In₄N₃P (space group Cm, no. 8) | GGA-PBEsol | E_form 0.1 eV atom⁻¹
intermetallic RhNi₃Cu₃Al (space group R3m, no. 160) | HSE | E_form 0.0 eV atom⁻¹
intermetallic LiSc₂Ni (space group P4/mmm, no. 123) | r²SCAN | E_form -0.2 eV atom⁻¹
intermetallic Ni₂Co₃In₃ (space group P6̄2m, no. 189) | GGA-PBEsol | E_form 0.2 eV atom⁻¹
RuRh (space group Pmma) | GGA-PBEsol | E_form 0.0 eV atom⁻¹
ordered Hf₀.₅Zr₀.₅Se₃ (space group Pm, no. 6) | LDA (remark: doubtful: it includes the strain energy of another functional's geometry) | E_form -1.1 eV atom⁻¹
CdGaAsSe (space group R3m, no. 160) | HSE (remark: doubtful: it includes the strain energy of another functional's geometry) | E_form -0.6 eV atom⁻¹
intermetallic PtPd₂Cu₉ (space group P4/mmm, no. 123) | r²SCAN | E_form -0.1 eV atom⁻¹
Li₃NbO₄ (lithium niobium oxide) (space group C2/m, no. 12) | RPA@r²SCAN (remark: doubtful: it includes the strain energy of another functional's geometry) | E_form -2.5 eV atom⁻¹
GaAl3BAs5 (space group R3m), R3m order with 7% unlike pairs | GGA-PBEsol | E_form -0.2 eV atom⁻¹
intermetallic V₄Ni₃ (space group P6/mmm, no. 191) | GGA-PBEsol | E_form -0.2 eV atom⁻¹
hexagonal CdSe | MACE-MPA-0 (machine-learned potential) (remark: doubtful: it includes the strain energy of another functional's geometry) | E_form -0.6 eV atom⁻¹ [observed: formation enthalpy -136 kJ/mol (α (hexagonal), 298 K)]
HfS (hafnium sulfide) (space group P6₃/mmc, no. 194) | GGA-PBEsol | E_form -1.6 eV atom⁻¹
Na₃BrI₂ (space group P1, no. 1), P1 order with 50% unlike pairs | PBEsol+D3(BJ) (remark: doubtful: it includes the strain energy of another functional's geometry) | E_form -1.6 eV atom⁻¹
4H-SiC (space group P6₃mc, no. 186), started as P63mc (form 2) | GGA-PBEsol | E_form -0.3 eV atom⁻¹ [observed: formation enthalpy -66.6 kJ/mol (4H)]
InB₃NP₃ (space group Pm, no. 6) | BEEF-vdW | E_form 0.0 eV atom⁻¹
ordered Mg₀.₄Hg₀.₆Te (space group I4̄m2, no. 119) | r²SCAN | E_form -0.5 eV atom⁻¹
Hf4WN4 (space group I4/m) | BEEF-vdW | E_form -1.3 eV atom⁻¹
Cd₃MnTe₄ (cadmium manganese telluride) (space group R3m, no. 160), spins ferromagnetic | SCAN (remark: doubtful: it includes the strain energy of another functional's geometry) | E_form -0.5 eV atom⁻¹
BiVF₆ (bismuth vanadium fluoride) (space group Fm3̄m, no. 225) | r²SCAN | E_form -2.9 eV atom⁻¹
NaLiZnTe2 (space group I-4m2) | GGA-PBEsol | E_form -0.7 eV atom⁻¹
Ti₃VC₂P₂ (space group P6̄m2, no. 187), P-6m2 order with 15% unlike pairs | HSE (remark: doubtful: it includes the strain energy of another functional's geometry) | E_form -1.1 eV atom⁻¹
Sr₃NbFe₂Se₉ (strontium niobium iron selenide) (space group P3̄m1, no. 164) | OFR2 | E_form -0.9 eV atom⁻¹
Cd3ZnS4 (space group R-3m) | HSE | E_form -0.6 eV atom⁻¹